DFT results

Q: What does r2SCAN+rVV10 give for one W atom on free-standing graphene with a divacancy whose 4 rim atoms are replaced by N and O in turn (where it lands)?
A: The Bader charge of W is 1.79 e, the Hirshfeld moment of W is 1.77 μB, the net spin moment is 2 μB, the shortest W-O distance is 1.97 Å, the shortest W-N distance is 2.02 Å and the shortest W-C distance is 2.18 Å.

Q: What does r2SCAN+rVV10 give for a surface Ru atom (bonded to 9 Ru, and to S of the adsorbate; 0.1 Å above the adsorbate-free surface's top heavy atom; one of 2 alike) beside intact adsorbed EtSH on adsorbate-free Ru (0001) facet (adsorbate coverage of 0.99 per nm²) (remark: at best metastable, as a reacted form is lower)?
A: The shortest bond length Ru-Ru is 2.62 Å, the longest bond length Ru-Ru is 2.76 Å and the bond length Ru-S (to the adsorbate) is 2.31 Å.